Task: estimate the r²SCAN+rVV10 result for SbSeSn (R-3m).
Answer: m$_{e}$* in the ab plane 0.24 m₀ and m$_{e}$* along c 0.55 m₀

Task: estimate the r²SCAN+U result for Co2O3 (R-3c).
Answer: m$_{e}$* in the ab plane 2.9 m₀ and m$_{e}$* along c 1.8 m₀

Task: estimate the r²SCAN+rVV10 result for C$_{14}$H$_{11}$NO$_{2}$ (P-1).
Answer: m$_{e}$* at 14° from [1−10] 5.1 m₀ and m$_{e}$* at 14° from [110] 7.7 m₀

Task: estimate the r²SCAN result for AlBa$_{2}$BiO$_{6}$ (R-3m).
Answer: m$_{e}$* in the ab plane 0.34 m₀ and m$_{e}$* along c 0.37 m₀

Q: What does r²SCAN give for NaO$_{7}$Se$_{2}$Sm (P2$_{1}$/c)?
A: The m$_{e}$* (16° from [001]) is 1.2 m₀, the electron effective mass along b is 2.5 m₀ and the electron eff. mass (16° off the (100) normal) is 4.6 m₀.

Task: estimate the r²SCAN result for Mg$_{2}$S$_{3}$Sr (P-3m1).
Answer: m$_{e}$* in the ab plane 0.47 m₀ and m$_{e}$* along c 0.59 m₀

Q: What does r²SCAN+rVV10 give for I$_{5}$IrTe$_{8}$ (P-1)?
A: The conduction-band effective mass at 23° from the a axis is 0.19 m₀, the m$_{e}$* at 6° from [1−11] is 1.0 m₀ and the m$_{e}$* at 17° from [011] is 3.0 m₀.

Q: What does r²SCAN give for CsO$_{12}$P$_{4}$Sm (P2$_{1}$/c)?
A: The m$_{e}$* (5° from [001]) is 0.57 m₀, the electron effective mass along b is 0.59 m₀ and the electron eff. mass (5° off the (100) normal) is 0.62 m₀.